Simulation summary

Ca2Fe7O11 (C2/m) | r2SCAN | largest atomic moment: 3.63 μB | magnetisation: 0.00 T | lead of parallel spins over the best other order: -115 meV per magnetic atom
MnGa3 (Pm-3m, cubic) | r2SCAN | largest atomic moment: 3.87 μB | magnetisation: 0.70 T | size of the spin polarisation at Fermi level: 7 % | lead of parallel spins over the best other order: 15 meV per magnetic atom
Sr2NiRh2 (Cmce) | PBEsol (remark: the magnetic order is undecided) | largest atomic moment: 0.37 μB | magnetisation: 0.09 T | size of the spin polarisation at Fermi level: 24 % | lead of parallel spins over the best other order: 0.0 meV per magnetic atom
α-Sr2VO4 (I4/mmm) | r2SCAN+U | largest atomic moment: 0.77 μB | magnetisation: 0.00 T | lead of parallel spins over the best other order: -11 meV per magnetic atom
KFeP2O7 (P21/c) | r2SCAN+U | largest atomic moment: 4.06 μB | magnetisation: 0.00 T | lead of parallel spins over the best other order: -13 meV per magnetic atom
Sc2Tc3Fe (P63/mmc) | r2SCAN | largest atomic moment: 2.69 μB | magnetisation: 0.00 T | size of the spin polarisation at Fermi level: 0.00 % | lead of parallel spins over the best other order: -19 meV per magnetic atom
DyFe4Al8 (I4/mmm) | r2SCAN (remark: 4f moments left out) | largest atomic moment: 1.99 μB | magnetisation: 0.43 T | size of the spin polarisation at Fermi level: 46 % | lead of parallel spins over the best other order: 5 meV per magnetic atom
SrCu3Sn4O12 (Im-3, cubic) | r2SCAN+U | largest atomic moment: 0.70 μB | magnetisation: 0.153 T | lead of parallel spins over the best other order: 1 meV per magnetic atom